[PBEsol on rescaled r2SCAN geometries] PtAl in P2_13, cubic, isolated 1.22 nm thick (100) slab, 10 atomic layers, both faces Al/Pt-terminated and cut 0.92 Å above the next Al/Pt layer, with 4.2 Cl atoms/nm² adsorbed in an ordered layer on the top face, 300 K, current along the less conductive in-plane <100> axis (remark: not checked against measurements): ballistic conductance per unit width = 4.06 G₀/nm, ballistic conductance per unit area = 0.258 ×10¹⁵ S/m², specific ballistic conductance (G/A) divided by its bulk value = 1.24, conductivity relative to bulk at the same constant relaxation time = 1.07, fraction of the adsorbate-free film's ballistic conductance along the same lattice direction = 0.811
[PBEsol ΔSCF on r2SCAN+rVV10 geometries] Al2O3(0001) (α phase, clean surface), O atom (in C11H10Co2O5; bonded to C; one of 5 alike) of the adsorbed product of the step CCTBA → CO* + C11H10Co2O5* (CCTBA dissociates at its Co-C bond), coverage 0.73 per nm² (remark: not checked against measurements; the product may have lower forms; less sure, as electrons probably drifted into a level that the hole pulls down): core-level O 1s binding-energy shift (relative to O bonded to C in gaseous CCTBA) = -1.22 eV
[DD-PBE0 on HSE06 geometries] monoclinic hafnium(IV) oxide in P2_1/c, monoclinic, F–Y complex (F_O–Y_Hf), charge +1, spin 1/2, on the O site with 3 Hf at a mean 2.08 Å, about C1 symmetry, nucleus: O with 3 Hf at 2.06 to 2.17 Å, 2.51 Å from the atom with the most spin: isotropic ¹⁷O HFCC = -28.3 MHz, A_dip(¹⁷O) (A∥ = A_iso + 2A_dip) = -30.7 MHz, e²qQ/h for ¹⁷O = -3.03 MHz, net unpaired spin inside the atomic Voronoi polyhedron = 0.187 electrons
[LAK on r2SCAN geometries] non-crystalline In–Ga–Zn oxide with [In]:[Ga]:[Zn] = 4:2:3, H atom (of a hydroxyl; nearest O at 0.978 and 2.08 Å; its O has In at 2.15 Å (which has 5 O), In at 2.34 Å (6 O), In at 2.52 Å (5 O)) at interstitial H (charge +1; as a hydroxyl; nearest metals In at 2.6 Å, In at 2.7 Å, In at 2.8 Å, In at 2.9 Å and Ga at 3.1 Å) (remark: such values missed their lab check, which had only other elements; a learned potential made the glass): ²H quadrupole coupling C_Q (eQV_zz/h) = 0.259 MHz, quadrupole asymmetry parameter η = 0.06
[rev-vdW-DF2] β-Si3N4(0001) surface terminated with 6.0 NH2 and 6.0 NH per nm², band of the scissor of NH2 bonded to Si (the higher in wavenumber of 2 such; one mode per cell) at the reacting site before the step N-HfCl(NH2)2* + NH3 → N-Hf(NH2)3* + HCl (earlier: HfCl4 binds at N-H and loses Cl as HCl, then NH3 replaces the grafted group's Cl with NH2, releasing HCl (twice)), 1.5 nm² cell (remark: not checked against measurements): infrared intensity per cell for polarization perpendicular to the surface = 20 km/mol
[r2SCAN+rVV10] octafluorocyclobutane adsorbed on hydroxylated rutile SnO2(110), with 4.7 terminal OH and 4.7 bridging OH per nm², coverage 0.78 per nm², intact: E_def(surface) = 0.01 eV, E_def(adsorbate) = 0.01 eV, adsorbate-surface interaction energy E_int at the adsorbed geometry = -0.51 eV, nonlocal dispersion contribution to the adsorption energy = -0.35 eV
[HSE06] wurtzite zinc monoxide in P6_3mc, hexagonal, N–Li complex (N_O–Li_i), charge +1, spin 1/2, about Cs symmetry, nucleus: N with 4 Zn at 1.96 to 2.18 Å, part of the defect and with the most spin: ¹⁴N A-tensor eigenvalue of smallest magnitude = -11.6 MHz, intermediate-magnitude principal value of the ¹⁴N hyperfine tensor = -11.6 MHz, ¹⁴N HFC tensor principal value of greatest magnitude = 88.3 MHz, part of the ¹⁴N hyperfine constant a_iso due to core-electron spin polarization = -33.9 MHz
[rev-vdW-DF2] (101) surface of α-cristobalite SiO2 with 4.9 Q³ silanols/nm², band of the O-H stretch of OH bonded to Sn (one mode per cell) at the reacting site after the step Sn-O-H* + HfCl4 → Sn-O-HfCl3* + HCl (earlier: SnCl4 binds at O-H and loses Cl as HCl, then H2O replaces the grafted group's Cl with OH, releasing HCl (three times)), 1.6 nm² cell (remark: not checked against measurements; the product may have lower forms): infrared intensity per cell for polarization perpendicular to the surface = 4.2 km/mol
[r2SCAN+rVV10] Cu(110) (clean), band of the Mo-Cl stretch of Cl bonded to Cu and Mo (one mode per cell) at the reacting site after the step MoO2Cl2 → MoO2Cl* + Cl*, 1.1 nm² cell (remark: not checked against measurements; the product may have lower forms): infrared intensity per cell for polarization perpendicular to the surface = 8.9 km/mol
[harmonic transition-state theory on optB88-vdW//rev-vdW-DF2] the reaction CH3OH* → CH3O* + H* on Rh(211) precovered with 1.7 (EtCp) per nm², 1.78 nm² cell (remark: the same calculation in rev-vdW-DF2 missed its lab check on clean surfaces' barriers; any barrier to entering the layer is left out): log10 γ (reaction probability per gas-phase collision with the surface, no blocking by the layer, 300 °C) = -0.5
[r2SCAN+rVV10] dimerized Ge(100)-(2×1) with one terminal Ge-H bond per dimer atom, etch step (*Ge)2(*GeH)Ge(OH) + HF(g) → (*Ge)(*GeH)GeF(OH) + *GeH (HF breaking the Ge-Ge back bond), 1.28 nm² cell: Δμz per cell (TS − initial surface, z pointing out of the surface) = -0.09 e Å, Hirshfeld charge of the reacting F in the TS = -0.15 e, Hirshfeld charge of the reacting H in the TS = 0.05 e, change in surface-normal dipole per cell with products adsorbed vs. the pre-reaction surface (outward positive) = -0.13 e Å
[r2SCAN with HSE06 band edges] Al7BN8 in Cm, monoclinic, Ce dopant on a B site (Ce_B), an ordered alloy (remark: not checked against measurements): highest stable charge state = 1 e
[PBE0-D3(BJ) on r2SCAN+rVV10 geometries] amorphous GeS2, reaction S-S + H2 → S-H + H-S of one molecule with one S-S bond, at one 2.05 Å bond picked for a low transition state and as typical, with the attacked S bonded to 1 S and 1 Ge, and the leaving S to 1 S and 1 Ge at an angle of 100° to the bond (remark: not checked against measurements; a learned potential made the glass; includes a lasting rearrangement of the glass): encounter complex energy relative to the infinitely separated molecule and glass = 0.15 eV
[r2SCAN on r2SCAN+rVV10 geometries] clean NiSi(010) surface (indexed in Pnma with b as the shortest axis), surface Ni atom (bonded to 5 Si, and to C and Ni of the adsorbate; 0.3 Å above the adsorbate-free surface's top heavy atom) beside intact adsorbed Ni(CO)4, coverage 0.89 per nm² (remark: the thin slab distorts; the surface is metastable, as it has a lower form; partly dissociated, with a bond stretched by over 18%; at best metastable, as a reacted form is lower): Bader effective charge of nickel in the ground state = -0.03 e, final-state partial charge on Ni from Bader analysis, including the charge of the core hole = 0.23 e
[HSE06] near-interface C_Si defect in SiO2/4H-SiC(1-100), 0.3 Å into the 4H-SiC from interface 2, at a site bonded to 3 C + 1 O (remark: one site in one model): total spin magnetisation in charge state 0 = 0.00 μ_B, shortest bond length of the C atom, to O, charge state 0 = 1.449 angstrom, partial charge of the carbon atom from intrinsic atomic orbitals, charge state 0 = 0.28 e
[rev-vdW-DF2] Nb on Mo's site beside P on S's site in free-standing monolayer 2H-MoS2 (remark: not checked against measurements): binding energy of the complex (positive = bound) for neutral defects = 0.03 eV